Computed values

- In4Se3S [P1]: LDA (remark: doubtful: it includes the strain energy of another functional's geometry) InSe–InS mixing energy (C2/m endmembers as reference) 4.452 meV/atom
- In2SeS [P1]: rev-vdW-DF2 InSe–InS mixing energy (C2/m endmembers as reference) 6.375 meV/atom